Simulation summary

rhombohedral YbCmO4 [No. 166] by r²SCAN => real permittivity ε′ at 633 nm 3.1, imaginary permittivity ε″ at 633 nm 4.3
monoclinic B3 Ca1 Pt6 [No. 8] by r²SCAN => real permittivity ε′ at 633 nm -5.3, imaginary permittivity ε″ at 633 nm 23
tetragonal Co1 Ge2 Mn1 Sc1 [No. 119] by r²SCAN => real permittivity ε′ at 633 nm 2.0, imaginary permittivity ε″ at 633 nm 18
orthorhombic Ni2 Pt1 Y6 [No. 71] by r²SCAN => real permittivity ε′ at 633 nm -2.5, imaginary permittivity ε″ at 633 nm 22